crystal & symmetry & case & method & remark & result \\
\hline
La2OTe2 & Ibam & at 600 K & r2SCAN+rVV10 & - & lattice heat conductivity 1.2 W m⁻¹ K⁻¹; lattice thermal conductivity κ$_{pure}$ of isotopically pure material 1.2 W m⁻¹ K⁻¹; κ$_L$ at 100 nm grain size 1.0 W m⁻¹ K⁻¹; lattice thermal diffusivity 0.84 mm²/s; C$_V$ 1.46 MJ/(m³ K); anharmonic phonon linewidth as a percentage of phonon frequency (weighted by heat capacity) 5.7 \\
SrSb & P$\bar{6}$2m & at 300 K & r2SCAN+rVV10 & - & phonon thermal conductivity along the a axis 2.6 W m⁻¹ K⁻¹; lattice thermal conductivity κ$_l$ in the b direction 2.6 W m⁻¹ K⁻¹; lattice thermal conductivity along the c axis 3.0 W m⁻¹ K⁻¹ \\
AgIn4SbSe8 & R3m & at 300 K & r2SCAN+rVV10 & metallic, and in good metals electrons carry most of the heat; the lattice part leaves out scattering by electrons, so may be too high & lattice heat conductivity 1.1 W m⁻¹ K⁻¹; lattice thermal conductivity κ$_{pure}$ of isotopically pure material 1.1 W m⁻¹ K⁻¹; κ$_L$ at 100 nm grain size 0.78 W m⁻¹ K⁻¹; lattice thermal diffusivity 0.72 mm²/s; C$_V$ 1.49 MJ/(m³ K); anharmonic phonon linewidth as a percentage of phonon frequency (weighted by heat capacity) 5.1 \\
NaP$_2$ & C2/m & at 600 K & r2SCAN & - & lattice heat conductivity 1.5 W m⁻¹ K⁻¹; lattice thermal conductivity κ$_{pure}$ of isotopically pure material 1.5 W m⁻¹ K⁻¹; κ$_L$ at 100 nm grain size 1.4 W m⁻¹ K⁻¹; lattice thermal diffusivity 0.80 mm²/s; C$_V$ 1.88 MJ/(m³ K); anharmonic phonon linewidth as a percentage of phonon frequency (weighted by heat capacity) 7.5 \\